Simulation summary

Q: What does r2SCAN meta-GGA give for an In atom (bonded to 6 O; 3.79 Å from the defect) at an O vacancy (charge 0; the missing O was bonded to 2 In and 2 Zn; nearest metals In at 1.4 Å, Zn at 1.8 Å, In at 2.4 Å, Zn at 2.8 Å and In at 3.8 Å) in a-InGaZnO4 (remark: not checked against measurements; a learned potential made the glass; with the core hole its sign may differ)?
A: The initial-state ΔBE(In 1s) vs. the In mean in the defect-free film is -0.43 eV and the In 1s binding energy shift in the initial-state approximation, relative to the same atom without the defect is -0.17 eV.